First-principles data

chlorinated monoclinic HfO2(-111), with 2.3 terminal Cl and 6.9 bridging Cl per nm², surface Hf atom (bonded to 4 O and 3 Cl; 2.1 Å below the surface's top heavy atom; one of 3 alike) by r²SCAN on r²SCAN+rVV10 geometries → ground-state Bader charge of Hf 2.56 e, Bader charge on Hf in the core-hole state, including the charge of the hole 2.66 e